{"compound": "CeTm2O4", "space_group": "C2/m", "method": "r²SCAN+U", "remark": "4f moments left out", "magnetic moment per atom [μB per atom]": 0.00}
{"compound": "LuTcN3", "space_group": "Pnma", "method": "DFT (r2SCAN)", "magnetic moment per atom [μB per atom]": 0.00}
{"compound": "VMn3Al2", "space_group": "P-3m1", "method": "DFT (r2SCAN)", "magnetic moment per atom [μB per atom]": 1.33}
{"compound": "Mn4OsIr2Ga", "space_group": "Pmm2", "method": "DFT (r2SCAN)", "magnetic moment per atom [μB per atom]": 1.00}
{"compound": "Co3Ag3Sb4", "space_group": "P3", "method": "r²SCAN+rVV10", "magnetic moment per atom [μB per atom]": 0.00}
{"compound": "LiLuScTaO6", "space_group": "R3", "method": "DFT (r2SCAN)", "magnetic moment per atom [μB per atom]": 0.00}
{"compound": "Mn3Fe3Si2B", "space_group": "P-62m", "method": "DFT (r2SCAN)", "magnetic moment per atom [μB per atom]": 1.67}
{"compound": "RbAg2F4", "space_group": "P2_1/m", "method": "DFT (r2SCAN)", "remark": "the magnetic order is undecided", "magnetic moment per atom [μB per atom]": 0.14}